First-principles data

- rhombohedral KAg2AsCl6 in R-3: MS2 computed bandgap energy 3.16 eV
- monoclinic C3BrN in P2_1/m, on the lattice of C3ClN: r2SCAN+D3(BJ) (remark: doubtful: it relaxed to a cell whose proportions differ from the given one's by over 8%) computed bandgap energy 3.54 eV
- cubic CoPd3 in Pm-3m: PBEsol computed bandgap energy 0.00 eV
- orthorhombic MgSiPSb in I2_12_12_1: DD-r2SCANH computed bandgap energy 1.51 eV